Simulation summary

1. Ga2Co2Se5 (space group P-3m1): v2-sregTM (remark: doubtful) density of states within about 0.2 eV of the Fermi level 0.242 states/eV per atom
2. Ni2BiSbO8 (space group Imm2): r2SCAN lattice constant a 6.560 Å, lattice constant b 6.666 Å, lattice constant c 6.073 Å, density 7.205 g/cm³, mean distance to the nearest neighbour 1.931 Å
3. ZrPtAl (space group P-62m): LDA density of states within about 0.2 eV of the Fermi level 0.447 states/eV per atom
4. Ir2CoCr13 (space group P4/mmm), on the lattice of Fe13CoIr2: PBEsol (remark: doubtful) transverse speed of sound in a polycrystal 3.594 km/s, elastic Debye temperature 527.2 K